Simulation summary

Crystal & Space group & Case & Theory & Strain normal to the (001) plane [%] \\
\hline
B11 TiAg & - & -1.5% biaxial strain in the (001) plane & GGA-PBEsol & 1.762 \\
tetragonal Ca3BN3 & P4/mmm & -2.4% biaxial strain in the (001) plane & GGA-PBEsol & 1.690 \\
IrO2 & P42/mnm & +0.8% biaxial strain in the (001) plane & GGA-PBEsol & -0.522 \\
L10 AuCu & P4/mmm & +0.5% biaxial strain in the (001) plane & GGA-PBEsol & -0.783 \\
NbSiAs & P4/nmm & -2% biaxial strain in the (001) plane & GGA-PBEsol & 1.064 \\